{"compound": "monoclinic Ga₂O₃", "system": "Mg–Zn defect pair (Mg_{Ga}–Zn_{Ga}), charge -1, spin 1/2, on the Ga site with 4 O at a mean 1.84 Å and the Ga site with 6 O at a mean 2.00 Å, about C1 symmetry, nucleus: Ga with 6 O at 1.94 to 2.10 Å, 3.4 Å from the atom with the most spin", "method": "HSE06", "remark": "the isotropic part lacks core polarization", "gallium-69 hyperfine parameter along the principal axis of weakest coupling [MHz]": -9.95, "⁶⁹Ga principal hyperfine coupling constant (second largest in magnitude) [MHz]": -11.1, "principal value of A(⁶⁹Ga) with the greatest magnitude [MHz]": -11.3}
{"compound": "hexagonal GaN", "system": "Sn–H defect pair (Sn_{Ga}–Hᵢ), charge +1, spin 1/2, about Cs symmetry, nucleus: Ga with 4 N at 1.93 to 1.96 Å, 3.23 Å from the atom with the most spin, mean of 2 alike", "method": "HSE06", "remark": "this charge is never the stable one; the isotropic part lacks core polarization", "gallium-69 hyperfine parameter along the principal axis of weakest coupling [MHz]": -11.4, "⁶⁹Ga principal hyperfine coupling constant (second largest in magnitude) [MHz]": -11.9, "principal value of A(⁶⁹Ga) with the greatest magnitude [MHz]": -13.0}